Simulation summary

| Compound | Case | Method | Remark | Result |
|---|---|---|---|---|
| bare Ru(10-10) | reaction MoO2Cl2 → MoO2Cl* + Cl* at a full inhibitor layer of aniline (bound by aniline → C6H6N* + ½ H2; 3.3 per nm²), 0.92 nm² cell, gas at 10 Pa | transition-state theory on rev-vdW-DF2//r²SCAN+rVV10 | not checked against measurements; an unconfirmed saddle; its electronic state is in doubt; r2SCAN+rVV10's magnetism here may be an artefact; the inhibitors move aside, over an unknown barrier; with estimated vibrations | log10 of the rate constant of the reaction from the adsorbed state in s⁻¹ (400 °C) 5.9 |
| amorphous HfO2 surface bearing 6.7 OH groups per nm² | reaction O-H* + ZrCp(NMe2)3 → O-Zr(C5H5)(NMe2)2* + HNMe2 (ZrCp(NMe2)3 = (cyclopentadienyl)tris(dimethylamido)zirconium) at a full inhibitor layer of (dimethylamino)trimethylsilane (bound by SiMe3(NMe2) + H* → SiC3H9* + C2H7N; 2.5 per nm²), 1.19 nm² cell | r²SCAN+rVV10 | not checked against measurements; a surface atom is drawn up, over an unknown barrier; one patch of a glass that a learned potential made | reaction energy (from the separated reactants to the adsorbed products) 0.37 eV |
| methylated amorphous SiO2 as a model for SiOCH, with 2.8 Si–CH3 nm⁻² and 1.4 OH nm⁻² | reaction C10H23Si* + H2 → C10H24Si + H* at a full inhibitor layer of (dimethylamino)dimethyl(octyl)silane (bound by SiMe2(nOct)(NMe2) + H* → SiC10H23* + C2H7N; 0.7 per nm²), 1.45 nm² cell | rev-vdW-DF2//r²SCAN+rVV10 | r2SCAN+rVV10 missed its lab check on layers' densities and losses; one patch of a glass that a learned potential made; the slab may have a lower form | reaction energy (from the separated reactants to the adsorbed products) 0.82 eV; reaction energy (from the separated reactants to the separated products) 1.65 eV; desorption energy of the gaseous product 0.83 eV |
| native cobalt oxide, modelled as wurtzite CoO(0001) with 5.7 bridging OH/nm² | reaction Mo(NtBu)2(NMe2)2 → Mo(NtBu)2(NMe2)* + NMe2* (Mo(NtBu)2(NMe2)2 = bis(tert-butylimido)bis(dimethylamido)molybdenum), 1.40 nm² cell | r²SCAN+rVV10 | - | Bader charge of the reacting Co atom at the transition state 1.29 e; Bader charge of the reacting O atom at the transition state -1.24 e; Bader charge of the reacting Mo atom at the transition state 2.34 e; Bader charge of the reacting N atom at the transition state -1.15 e |
| H-terminated 4H-SiC(0001) (one H per surface Si atom) | reaction Ru(dmbd)(CO)3 → Ru(dmbd)(CO)2* + CO (Ru(dmbd)(CO)3 = tricarbonyl(2,3-dimethylbutadiene)ruthenium), 0.98 nm² cell | r²SCAN+rVV10 | on the hexagonally stacked one of this polytype's two terraces | Ru-C distance at the transition state (a bond that the reaction breaks) 3.12 Å; lower bound on the transition state's imaginary frequency 66 cm-1; zero-point correction to the transition-state energy (relative to the separated reactants) -0.05 eV |
| H-terminated Si(100)-(2×1), one H per surface dimer atom | reaction Si-H* + Ru(dmpd)2 → Si-Ru(dmpd)* + Hdmpd (with further changes of bonds; Ru(dmpd)2 = bis(2,4-dimethylpentadienyl)ruthenium), 1.18 nm² cell, gas at 10 Pa | transition-state theory on r²SCAN+rVV10 | this method missed its lab check on sticking probabilities; a lower path may exist; crowded by its periodic images; the saddle may be that of another motion | log10 of the prefactor of the reaction from the adsorbed state in s⁻¹ (250 °C) 13.2; log10 of the rate constant of the reaction from the adsorbed state in s⁻¹ (250 °C) 1.0; log10 of the reverse rate constant in s⁻¹ (250 °C) 2.1; log10 of the reaction probability per collision (250 °C) -11.9 |
| hydrogen-passivated Si0.5Ge0.5(100)-(2×1) surface with a single H on every dimer atom | reaction Ge-H* + PH2(tBu) → Ge-PH2* + isobutane (PH2(tBu) = (tert-butyl)phosphine), 1.22 nm² cell, gas at 10 Pa | transition-state theory on rev-vdW-DF2//r²SCAN+rVV10 | this method missed its lab check on sticking probabilities; a lower path may exist; a structure isn't fully relaxed; one random arrangement of the alloy; with estimated vibrations | log10 of the rate constant of the reaction from the adsorbed state in s⁻¹ (250 °C) -13.2 |
| a-MoO3 surface (4.1 OH nm⁻²) representing the native oxide of molybdenum | reaction Ru(tmm)(CO)3 → Ru(tmm)(CO)2* + CO (Ru(tmm)(CO)3 = tricarbonyl(trimethylenemethane)ruthenium) at a full inhibitor layer of ethanol (bound by EtOH + OH* → C2H5O* + H2O; 3.4 per nm²), less one molecule per cell,, 1.46 nm² cell, gas at 10 Pa | transition-state theory on HSE06-D3(BJ)//r²SCAN+rVV10 | not checked against measurements; from a constrained structure, not a true saddle; one patch of a glass that a learned potential made; with estimated vibrations | log10 of the net rate per site in s⁻¹, ignoring competing reactions (150 °C) -12.0; log10 of the net rate per site in s⁻¹, ignoring competing reactions (250 °C) -9.6; log10 of the net rate per site in s⁻¹, ignoring competing reactions (350 °C) -8.0 |
| clean Cu(111) | reaction CoCp(CO)2 → Co(C5H5)(CO)* + CO* (CoCp(CO)2 = dicarbonyl(cyclopentadienyl)cobalt) at a full inhibitor layer of acetylacetone (enol) (bound by Hacac → C5H7O2* + ½ H2; 2.7 per nm²), 1.48 nm² cell | r²SCAN+rVV10 | the inhibitors move aside, over an unknown barrier | reacting Co-C distance at the transition state 2.29 Å; reacting Co-Cu distance at the transition state 2.57 Å; reacting C-Cu distance at the transition state 1.99 Å |
| disordered RuO2 layer on Ru(0001), with 3.8 OH per nm² (a model of ruthenium's native oxide) versus amorphous SiO2 with 4.1 OH per nm² | initial uptake of pentakis(dimethylamido)tantalum with no inhibitor, precursor at 10 Pa | transition-state theory on optB88-vdW//r²SCAN+rVV10 (no better than guessing on published processes) | r2SCAN+rVV10 missed its lab check on sticking probabilities; first steps on ideal surfaces, not a film's selectivity; one patch of a glass that a learned potential made; the slab has a lower form; this approach missed its lab check on selectivity; uptake on oxidised Ru may be too high | log10 of the uptake rate on oxidised Ru over that on SiO2 (150 °C) 0.0; log10 of the uptake rate on oxidised Ru over that on SiO2 (250 °C) 0.0; log10 of the uptake rate on oxidised Ru over that on SiO2 (350 °C) 0.0 |
| bare Mo(110) | reaction CH3O3S* + H2 → MeSO3H + H* at a full inhibitor layer of methanesulfonic acid (bound by MeSO3H → CH3SO3* + ½ H2; 5.9 per nm²), 1.54 nm² cell | rev-vdW-DF2//r²SCAN+rVV10 | r2SCAN+rVV10 missed its lab check on layers' densities and losses; a higher saddle may lie on the way; an unconfirmed saddle | activation barrier (from the adsorbed state) 1.11 eV; transition-state energy (relative to the separated reactants) 0.87 eV; largest barrier from a minimum on the path itself 1.29 eV |
| clean (100) surface of TiN | reaction Mo(CO)6 → Mo(CO)5* + CO* at a full inhibitor layer of butanal (bound by butanal → C4H7O* + ½ H2; 5.6 per nm²), 1.78 nm² cell | optB88-vdW//r²SCAN+rVV10 | not checked against measurements; from a constrained structure, not a true saddle | transition-state energy (relative to the separated reactants) 1.36 eV; activation barrier (from the adsorbed state) 2.10 eV; shift of the transition-state energy by the inhibitor (inhibited less uninhibited surface, each at its best site) 2.17 eV |
| amorphous Al2O3 with 7.2 OH per square nanometre, following O-H* + MoO2Br2 → O-MoO2Br* + HBr | reaction MoO2Br* + H2 → MoHO2* + HBr, 1.11 nm² cell, gas at 10 Pa | transition-state theory on r²SCAN+rVV10 | not checked against measurements; one patch of a glass that a learned potential made; the slab has a lower form | Arrhenius activation energy of the reaction from the adsorbed state (250 °C) 1.61 eV; log10 of the prefactor of the reaction from the adsorbed state in s⁻¹ (250 °C) 10.7; log10 of the rate constant of the reaction from the adsorbed state in s⁻¹ (250 °C) -4.8; log10 of the reverse rate constant in s⁻¹ (250 °C) 8.3; Arrhenius activation energy of desorption of the gaseous product (250 °C) 0.23 eV; log10 of the prefactor of desorption of the gaseous product in s⁻¹ (250 °C) 14.3 |
| non-crystalline Si3N4 with 4.3 surface NH2 and 4.3 surface NH per square nanometer | HfCl4 adsorbed on a full inhibitor layer of (3-aminopropyl)triethoxysilane (bound by APTES → SiC9H22NO3* + H*; 1.7 per nm²), less one molecule per cell,, 1.16 nm² cell, gas at 10 Pa | transition-state theory on ωB97M-V//r²SCAN+rVV10 | not checked against measurements; one patch of a glass that a learned potential made; the slab has a lower form; with estimated vibrations | log10 of the equilibrium fractional coverage by the intact molecule, ignoring reactions (250 °C) 0.0 |
| (0001)-oriented wurtzite ZnO with a hydroxyl-terminated surface carrying 5.6 bridged OH groups/nm² | reaction O-[C3H9Si]* + MoO2Cl2 → O-MoOCl2(O[C3H9Si])* at a full inhibitor layer of (dimethylamino)trimethylsilane (bound by SiMe3(NMe2) + H* → SiC3H9* + C2H7N; 2.8 per nm²), 1.44 nm² cell | optB88-vdW//r²SCAN+rVV10 | not checked against measurements; other bonds change too; the polar slab has an unscreened field | reaction energy (from the separated reactants to the adsorbed products) -1.26 eV |
| amorphous WO3 with 4.1 × 10¹⁴ OH/cm² (model of W native oxide) | H2 adsorbed on a full inhibitor layer of butylphosphonic acid (bound by BuPO3H2 + OH* → PC4H10O3* + H2O; 1.4 per nm²), 1.46 nm² cell, gas at 10 Pa | transition-state theory on r²SCAN+rVV10 | this method missed its lab check on layers' densities and losses; one patch of a glass that a learned potential made | log10 of the equilibrium fractional coverage by the intact molecule, ignoring reactions (250 °C) -8.1 |
| clean W(110) | reaction HfCl4 → HfCl3* + Cl* at a full inhibitor layer of benzoic acid (bound by PhCOOH → C7H5O2* + ½ H2; 2.0 per nm²), 1.48 nm² cell, gas at 10 Pa | transition-state theory on r²SCAN+rVV10 | not checked against measurements; from a constrained structure, not a true saddle; no saddle was found; the inhibitors move aside, over an unknown barrier; the product can fall back, so it assumes a further step that takes 1 s; with estimated vibrations | log10 of the net rate per site in s⁻¹, ignoring competing reactions (150 °C) -4.9; log10 of the net rate per site in s⁻¹, ignoring competing reactions (250 °C) -6.6; log10 of the net rate per site in s⁻¹, ignoring competing reactions (350 °C) -7.8 |
| hydroxylated (0001) surface of hexagonal La2O3 with 10.0 OH groups per nm² | reaction [C4H9S]* + MoO2Cl2 → Cl* + [C4H9S]MoO2Cl at a full inhibitor layer of butanethiol (bound by BuSH + OH* → C4H9S* + H2O; 5.8 per nm²), less one molecule per cell,, 1.20 nm² cell | r²SCAN+rVV10 | not checked against measurements; from a constrained structure, not a true saddle; other bonds change too; the products lie above the transition state; the slab has a lower form; the surface has many forms, and lower ones may exist | transition-state energy (relative to the separated reactants) -0.51 eV |
| bare Pnma-NiSi(010) (b < a, c) | reaction MoO2Cl2 → MoOCl2* + O* at a full inhibitor layer of butanethiol (bound by BuSH → C4H9S* + H*; 4.4 per nm²), less one molecule per cell,, 1.13 nm² cell | r²SCAN+rVV10 | not checked against measurements; the reference layer relaxed to a lower form; the slab has a lower form | reaction energy (from the separated reactants to the adsorbed products) -2.70 eV |
| Co(0001) with 1 ML of H in fcc hollow sites | reaction Ru(EtCp)2 → Ru(EtCp)* + EtCp* (Ru(EtCp)2 = bis(ethylcyclopentadienyl)ruthenium), 0.84 nm² cell | RPBE//r²SCAN+rVV10 | r2SCAN+rVV10 missed its lab check on barriers; a higher saddle may lie on the way; an unconfirmed saddle | transition-state energy (relative to the separated reactants) 3.41 eV |
| amorphous InGaZnO4 with 6.9 OH per nm² | reaction O-H* + Ru(EtCp)2 → O-Ru(EtCp)* + EtCpH (Ru(EtCp)2 = bis(ethylcyclopentadienyl)ruthenium) at a full inhibitor layer of aniline (bound by aniline + OH* → C6H6N* + H2O; 4.3 per nm²), less one molecule per cell,, 1.16 nm² cell, gas at 10 Pa | transition-state theory on HSE06-D3(BJ)//r²SCAN+rVV10 | not checked against measurements; a spectator ligand has slipped on or left its metal; an upper limit; from a constrained structure, not a true saddle; one patch of a glass that a learned potential made; the slab has a lower form; with estimated vibrations | log10 of the reverse rate constant in s⁻¹ (250 °C) 10.8; log10 of the reaction probability per collision (250 °C) -35.1 |
| amorphous Ta2O5 with 4.7 OH per nm², carrying the product of O-H* + Mo(NMe2)4 → O-Mo(NMe2)3* + HNMe2 (with further changes of bonds) | reaction Mo(NMe2)2(NMe2·H)* + H2 → MoH(NMe2)(NMe2·H)* + HNMe2, 1.27 nm² cell, gas at 10 Pa | transition-state theory on r²SCAN+rVV10 | not checked against measurements; one patch of a glass that a learned potential made; the precursor's own reaction is doubtful; the slab has a lower form | log10 of the net rate per site in s⁻¹, ignoring competing reactions (150 °C) -8.1; log10 of the net rate per site in s⁻¹, ignoring competing reactions (250 °C) -6.0; log10 of the net rate per site in s⁻¹, ignoring competing reactions (350 °C) -4.6; log10 of the net rate per site in s⁻¹, ignoring competing reactions (450 °C) -3.6 |
| model ruthenium native oxide, disordered RuO2 on Ru(0001), OH density 3.8 per nm² | reaction Ru(tmm)(CO)3 → Ru(tmm)(CO)2* + CO (Ru(tmm)(CO)3 = tricarbonyl(trimethylenemethane)ruthenium) at a full inhibitor layer of butylphosphonic acid (bound by BuPO3H2 + OH* → PC4H10O3* + H2O; 3.8 per nm²), less one molecule per cell,, 1.57 nm² cell, gas at 10 Pa | transition-state theory on optB88-vdW//r²SCAN+rVV10 | not checked against measurements; from a constrained structure, not a true saddle; its electronic state is in doubt; one patch of a glass that a learned potential made; the reference layer relaxed to a lower form; with estimated vibrations | log10 of the rate constant of the reaction from the adsorbed state in s⁻¹ (250 °C) -22.2 |